DFT results

crystal & symmetry & theory & remark & result \\
\hline
Ra2CePdO6 & Fm-3m & DFT-r2SCAN & - & max. NQR freq. (O) 2.03 MHz \\
CaPd$_{8}$Al$_{4}$ & No. 139 & DFT-r2SCAN & metallic, and in good metals electrons carry most of the heat & B/G ratio 2.77; longitudinal sound velocity 5.10 km s⁻¹; transverse wave speed c$_{T}$ 2.52 km s⁻¹; v$_{m}$ 2.82 km s⁻¹; characteristic Debye temperature Θ 336 K; minimal lattice thermal conductivity (k$_{min}$) 0.90 W m⁻¹ K⁻¹ \\